r2SCAN+rVV10 gives P42/mnm GeO2(100) on P-1 Mg2V2O7(001) a W$_{sep}$ of 1.00 J m⁻², a shortest interatomic distance across the interface of 1.82 Å and a dipole potential step across the interface of 1.34 eV. r2SCAN+rVV10 predicts that Ti$_{2}$C(100) (Fd-3m) grown on Os(10-10) (P6$_{3}$/mmc) has a W$_{sep}$ of 4.71 J m⁻², a shortest interatomic distance across the interface of 2.06 Å and a work function of Ti$_{2}$C minus that of Os of -1.20 eV. r2SCAN+rVV10 predicts that Bi$_{4}$Ge$_{3}$O$_{12}$(110) (I-43d) grown on MgTiO$_{3}$(10-14) (R-3) has a W$_{sep}$ of 1.30 J m⁻², a shortest interatomic distance across the interface of 1.77 Å and a dipole potential step across the interface of -0.0281 eV. r2SCAN+rVV10 predicts that MnIr(101) (P4/mmm) grown on Zn(0001) (P6$_{3}$/mmc) has a W$_{sep}$ of 3.33 J m⁻², a shortest interatomic distance across the interface of 2.63 Å and a work function of MnIr minus that of Zn of 0.877 eV.